Nb2Mo2WAl [Cm] by PET-OMat-S (machine-learned potential) -> B<sub>0</sub> 194 GPa
hafnium zirconium nitride Hf<sub>5</sub>Zr<sub>2</sub>N<sub>2</sub> [C2/m, No. 12] by PBEsol -> B<sub>0</sub> 144 GPa
Ga3AlP2As2 [Fmm2] by SevenNet-0 (machine-learned potential) -> B<sub>0</sub> 71 GPa
Cs5AuAs2 [R-3m] by HSE06 -> B<sub>0</sub> 16 GPa
barium palladium gallium arsenide Ba<sub>2</sub>Pd<sub>6</sub>GaAs [R-3m, No. 166] by PBEsol -> B<sub>0</sub> 92 GPa
MnCoGa [I4mm] by PBEsol -> B<sub>0</sub> 110 GPa
zirconium nickel sulfide Zr<sub>4</sub>NiS<sub>8</sub> [C2/m, No. 12] by r2SCAN -> B<sub>0</sub> 65 GPa
ZnCdSi<sub>2</sub>As<sub>4</sub> [I-4, No. 82] by r2SCAN -> B<sub>0</sub> 72 GPa
Ti-W-Al compound Ti<sub>2</sub>WAl [P4/mmm, No. 123] by PBEsol -> B<sub>0</sub> 153 GPa
YLaNa<sub>2</sub>TeS<sub>3</sub> [Pm, No. 6] by PET-OMat-S (machine-learned potential) -> B<sub>0</sub> 34 GPa
Sr-Ca-Ru-Ga compound SrCa<sub>3</sub>Ru<sub>2</sub>Ga<sub>2</sub> [Cm, No. 8] by PET-OMAD-S (machine-learned potential) -> B<sub>0</sub> 39 GPa
potassium palladium hydride K<sub>2</sub>PdH<sub>6</sub> [Fm-3m, No. 225] by HSE06 -> B<sub>0</sub> 16 GPa
Ag3Al2GaS6 [P31m] by r2SCAN -> B<sub>0</sub> 80 GPa
tantalum niobium molybdenum selenide Ta<sub>2</sub>NbMoSe<sub>8</sub> [P-6m2, No. 187] by rVV10 -> B<sub>0</sub> 47 GPa
titanium niobium nitride Ti<sub>2</sub>Nb<sub>3</sub>N<sub>5</sub> [C2/m, No. 12] by PET-MAD-S 1.6 (machine-learned potential) -> B<sub>0</sub> 275 GPa
Bi<sub>3</sub>Sb<sub>2</sub>S [C2/m, No. 12] by r2SCAN -> B<sub>0</sub> 59 GPa
Co<sub>6</sub>BGe<sub>2</sub> [P-62m, No. 189] by SevenNet-0 (machine-learned potential) -> B<sub>0</sub> 231 GPa
Ba<sub>2</sub>Sb<sub>2</sub>AsP<sub>3</sub> [P1, No. 1] by MACE-MPA-0 (machine-learned potential) -> B<sub>0</sub> 31 GPa
C40 tantalum digermanide by PBEsol -> B<sub>0</sub> 166 GPa
calcium gold germanide Ca<sub>2</sub>AuGe<sub>2</sub> [C2/m, No. 12] by PBEsol -> B<sub>0</sub> 64 GPa
hafnium cobalt boride HfCo<sub>2</sub>B<sub>2</sub> [I4/mmm, No. 139] by PBEsol -> B<sub>0</sub> 267 GPa
manganese chromium tungsten oxide MnCr<sub>2</sub>WO<sub>8</sub> [Cmmm, No. 65] by PBEsol (remark: not the ground state) -> B<sub>0</sub> 212 GPa
NiGeO<sub>3</sub> [R-3, No. 148] by PBEsol -> B<sub>0</sub> 210 GPa
Ta3NbCo8Ga4 [Pm-3m] by MACE-MPA-0 (machine-learned potential) -> B<sub>0</sub> 227 GPa
Ga<sub>2</sub>GeTe [I-42d, No. 122] by r2SCAN -> B<sub>0</sub> 53 GPa
indium gallium sulfide In<sub>5</sub>Ga<sub>3</sub>S<sub>8</sub> [Cm, No. 8] by PET-OMat-S+D3(BJ) (machine-learned potential) -> B<sub>0</sub> 31 GPa
Pt-Pd compound Pt<sub>4</sub>Pd<sub>3</sub> [Immm, No. 71] by MACE-MPA-0 (machine-learned potential) -> B<sub>0</sub> 207 GPa
SrSiAs2 [I-42d] by PET-OMAD-S (machine-learned potential) -> B<sub>0</sub> 45 GPa
hafnium indium nitride Hf<sub>2</sub>InN [R3m, No. 160] by PET-OMat-S (machine-learned potential) -> B<sub>0</sub> 140 GPa
calcium lanthanum platinum silicide CaLaPtSi [Pm, No. 6] by PET-OMAD-S (machine-learned potential) -> B<sub>0</sub> 67 GPa
ZnCdSiGeAs<sub>4</sub> [I-4, No. 82] by PET-MAD-S 1.6+D3(BJ) (machine-learned potential) -> B<sub>0</sub> 67 GPa
TlGaSe<sub>2</sub> (thallium gallium diselenide) [I4/mcm, No. 140] by r2SCAN+rVV10 -> B<sub>0</sub> 35 GPa